{"formula": "MgTlO6Br", "sg": "P312, trigonal", "case": "keeping the MgTlO6I lattice", "xc": "SevenNet-0 (machine-learned potential)", "G_Hill [GPa]": 22.41, "modulus of elasticity (Hill average) [GPa]": 62.26, "single-crystal elastic constant C11 [GPa]": 163.0, "single-crystal elastic constant C12 [GPa]": 87.68, "single-crystal elastic constant C13 [GPa]": 57.45, "single-crystal elastic constant C33 [GPa]": 125.1}
{"formula": "AuSnSb", "sg": "P213", "xc": "PET-MAD-S 1.6 (machine-learned potential)", "G_Hill [GPa]": 25.93, "modulus of elasticity (Hill average) [GPa]": 70.66, "single-crystal elastic constant C11 [GPa]": 123.3, "single-crystal elastic constant C12 [GPa]": 66.97, "single-crystal elastic constant C44 [GPa]": 24.52, "Voigt-Reuss-Hill Poisson ratio ν_VRH": 0.363}